DFT results

Crystal & Space group & Theory & Remark & Highest phonon wavenumber at q = 0 (without LO–TO splitting) [cm-1] \\
\hline
ordered Sn$_{0.5}$Ge$_{3.5}$C & I$\bar{4}$m2 & PET-OMAD-S (machine-learned potential) & without LO-TO splitting & 526 \\
InGaSSe & P2/m & PBEsol & without LO-TO splitting & 339 \\